formula	space group	functional	result	experimental value
CaLaMgTaO<sub>6</sub>	Pc	HSE	calculated minimum direct band gap 5.91 eV	-
ilmenite cadmium metastannate	-	HSE	calculated minimum direct band gap 2.71 eV; calculated SOC-corrected band gap 2.63 eV	band gap 3.07 eV (ilmenite)
Lu<sub>2</sub>O<sub>2</sub>Se (lutetium oxyselenide)	P-3m1	HSE	calculated minimum direct band gap 3.11 eV	-
TeS<sub>2</sub> (tellurium disulfide)	R-3m	r2SCAN+rVV10	calculated minimum direct band gap 0.60 eV	-